{"compound": "N_Si at the TiSi(001)/Si(111) interface", "system": "1.95×10¹⁴/cm²", "method": "hybrid DFT (HSE06)", "remark": "another sort of site lies lower; the contact is strongly strained; a lone dopant may differ; an idealized interface; the same calculation in r2SCAN failed its lab check", "relative energy when substituting for Si in the bulk-like region of Si (main interface site = 0) [eV]": 1.71, "ΔE (substituting for Si in Si atomic layer 3, relative to the main interface site) [eV]": 1.50, "site energy w.r.t. the main interface site (substituting for Si, 1st TiSi atomic layer) [eV]": 0.00, "ΔE (interface interstitial minus main interface site) [eV]": -0.51, "energy difference ΔE (Si site in the bulk-like region of TiSi minus main interfacial site) [eV]": 1.23}
{"compound": "B in place of Ge at the interface of NiGe(010) on Ge(001)", "system": "1.55×10¹⁴ per cm²", "method": "DFT (r2SCAN)", "remark": "an idealized interface; this method failed its lab check", "energy difference ΔE (Ge site in the bulk-like region of NiGe minus main interfacial site) [eV]": 0.74}
{"compound": "boron replacing silicon at the sevenfold interface between CoSi2(001) and Si(001)", "system": "1.69×10¹⁴/cm²", "method": "hybrid DFT (HSE06)", "remark": "another sort of site lies lower; the contact is strongly strained; an idealized interface; the same calculation in r2SCAN failed its lab check", "relative energy when substituting for Si in the bulk-like region of Si (main interface site = 0) [eV]": 0.48, "ΔE (substituting for Si in Si atomic layer 3, relative to the main interface site) [eV]": 0.02, "solute energy relative to the main interface site (Si site, second atomic layer on the Si side) [eV]": 0.00, "relative energy (substituting for Co in atomic layer 3 of CoSi2, vs. main interface site) [eV]": -0.89, "energy difference ΔE (Si site in the bulk-like region of CoSi2 minus main interfacial site) [eV]": 1.21}
{"compound": "F interstitial at the NiSi(212)/Si(001) interface", "system": "1.69×10¹⁴/cm²", "method": "DFT (r2SCAN)", "remark": "another sort of site lies lower; the contact is strongly strained; a lone dopant may differ; an idealized interface; this method failed its lab check", "energy of the interstitial configuration in the interior of silicon, measured from the primary interface site [eV]": 1.56, "ΔE (interface interstitial minus main interface site) [eV]": 0.00, "energy difference ΔE (Ni site in the bulk-like region of NiSi minus main interfacial site) [eV]": 2.60, "energy difference, bulk interstitial in NiSi minus principal interface site [eV]": 3.09}
{"compound": "Al(001)/Si(001) interface with As on the Si site", "system": "1.69×10¹⁴/cm²", "method": "DFT (r2SCAN)", "remark": "the contact is strongly strained; a lone dopant may differ; an idealized interface; this method failed its lab check", "relative energy when substituting for Si in the bulk-like region of Si (main interface site = 0) [eV]": 1.39, "substitutional dopant energy in the sixth silicon atomic layer from the interface, referenced to the primary interface site [eV]": 1.18, "ΔE (substituting for Si in Si atomic layer 3, relative to the main interface site) [eV]": 0.83, "solute energy relative to the main interface site (Si site, second atomic layer on the Si side) [eV]": 0.77, "substitutional impurity energy in the first atomic plane of silicon, referenced to the principal interfacial site [eV]": 0.00, "relative energy when substituting for Al in the bulk-like region of Al (main interface site = 0) [eV]": 1.49}
{"compound": "magnesium sitting on gallium or indium sites where the In0.25Ga0.75As layer meets the underlying GaAs(001)", "system": "1.56×10¹⁴/cm²", "method": "DFT (r2SCAN)", "energy difference ΔE (Ga site in the bulk-like region of In0.25Ga0.75As minus main interfacial site) [eV]": -0.06}
{"compound": "PtSi(110) contact on Si0.5Ge0.5(111) with As at the Ge or Si site of the interface", "system": "1.25×10¹⁴/cm²", "method": "DFT (r2SCAN)", "remark": "a nearly equal site gives another shift; a lone dopant may differ; an idealized interface; this method failed its lab check", "site energy w.r.t. the main interface site (substituting for Si, 1st PtSi atomic layer) [eV]": 0.00, "energy difference ΔE (Si site in the bulk-like region of PtSi minus main interfacial site) [eV]": 1.66}
{"compound": "substitutional Ga on the Si site at the Ti3SiC2(0001)/4H-SiC(0001) interface", "system": "3.05×10¹⁴/cm²", "method": "hybrid DFT (HSE06)", "remark": "a lone dopant may differ; an idealized interface; the same calculation in r2SCAN failed its lab check on Si and Ge", "ΔE(X_Si, 4H-SiC bulk) vs. main interface site [eV]": 1.30, "relative energy of the substitutional impurity on the Si site in the third atomic layer of 4H-SiC, referenced to the main interface site [eV]": 0.31, "relative energy of the substitutional impurity on the Si site in the 1st atomic layer of 4H-SiC (main interface site = 0) [eV]": 0.00, "energy difference ΔE (Si site in the bulk-like region of Ti3SiC2 minus main interfacial site) [eV]": -1.34}
{"compound": "interfacial Sb_As in TiN(001)/In0.5Ga0.5As(001)", "system": "1.44×10¹⁴/cm²", "method": "DFT (r2SCAN)", "remark": "an idealized interface; this method failed its lab check on Si and Ge", "energy difference ΔE (As site in the bulk-like region of In0.5Ga0.5As minus main interfacial site) [eV]": 0.38, "energy for As-site substitution in the seventh In0.5Ga0.5As atomic plane with respect to the main interfacial site [eV]": 0.33, "relative energy (substituting for As in atomic layer 3 of In0.5Ga0.5As, vs. main interface site) [eV]": 0.07, "site energy w.r.t. the main interface site (substituting for As, 1st In0.5Ga0.5As atomic layer) [eV]": 0.00}
{"compound": "substitutional As on the Si site at the type-B CoSi2/Si(111) interface", "system": "1.95×10¹⁴/cm²", "method": "DFT (r2SCAN)", "remark": "the contact is strongly strained; an idealized interface; this method failed its lab check", "energy difference ΔE (Si site in the bulk-like region of CoSi2 minus main interfacial site) [eV]": 1.02}
{"compound": "substitutional As on Ge or Si sites at the Si0.5Ge0.5/Si(110) interface", "system": "1.19×10¹⁴/cm²", "method": "DFT (r2SCAN)", "remark": "the alloy is an ordered stand-in", "energy difference ΔE (Si site in the bulk-like region of Si0.5Ge0.5 minus main interfacial site) [eV]": 0.07}
{"compound": "Sb substituting for Si at the type-A NiSi2(111)/Si(111) interface", "system": "1.95×10¹⁴/cm²", "method": "DFT (r2SCAN)", "remark": "a nearly equal site gives another shift; a lone dopant may differ; an idealized interface; this method failed its lab check", "energy difference ΔE (Si site in the bulk-like region of NiSi2 minus main interfacial site) [eV]": 1.34}
{"compound": "La occupying the Si site at the SiO2/Si(001) boundary, rough model", "system": "1.69×10¹⁴/cm²", "method": "DFT (r2SCAN)", "remark": "energies inside the insulator are largely the cost of charging the slab; a lone dopant may differ; an idealized interface; this method failed its lab check", "energy difference ΔE (O site in the bulk-like region of SiO2 minus main interfacial site) [eV]": 3.90}
{"compound": "Al on the shared Ga/In sublattice at the interface of TiN(001) with In0.5Ga0.5As(001)", "system": "1.44×10¹⁴/cm²", "method": "DFT (r2SCAN)", "remark": "an idealized interface; this method failed its lab check on Si and Ge", "energy difference ΔE (In site in the bulk-like region of In0.5Ga0.5As minus main interfacial site) [eV]": 0.15, "energy difference ΔE (Ga site in the bulk-like region of In0.5Ga0.5As minus main interfacial site) [eV]": 0.10, "substitutional impurity energy on the gallium site in the sixth atomic plane of In0.5Ga0.5As, referenced to the principal interface site [eV]": 0.10, "energy difference ΔE when replacing In in the fourth In0.5Ga0.5As atomic layer, measured from the main interface site [eV]": 0.00, "energy difference ΔE when replacing Ga in the fourth In0.5Ga0.5As atomic layer, measured from the main interface site [eV]": 0.10, "energy for Ga-site substitution in the second In0.5Ga0.5As atomic layer with respect to the main interfacial site [eV]": 0.16}
{"compound": "C54-TiSi2(010)//Si(001) interface, P on Si site", "system": "1.35×10¹⁴/cm²", "method": "DFT (r2SCAN)", "remark": "a nearly equal site gives another shift; the contact is strongly strained; an idealized interface; this method failed its lab check", "relative energy when substituting for Si in the bulk-like region of Si (main interface site = 0) [eV]": 0.94, "E(Si site, 7th Si atomic layer) − E(main interface site) [eV]": 0.84, "ΔE (substituting for Si in Si atomic layer 3, relative to the main interface site) [eV]": 0.21, "solute energy relative to the main interface site (Si site, second atomic layer on the Si side) [eV]": 0.01, "substitutional impurity energy in the first atomic plane of silicon, referenced to the principal interfacial site [eV]": 0.06, "relative energy of a dopant substituting for Si in the 2nd atomic layer of C54 TiSi2 (main interface site = 0) [eV]": 0.00}
{"compound": "Si_Ge at the NiGe(101)/Ge(111) interface", "system": "1.79×10¹⁴/cm²", "method": "DFT (r2SCAN)", "remark": "an idealized interface; this method failed its lab check", "relative energy (substituting for Ge in atomic layer 3 of NiGe, vs. main interface site) [eV]": 0.00, "energy difference ΔE (Ge site in the bulk-like region of NiGe minus main interfacial site) [eV]": -0.08}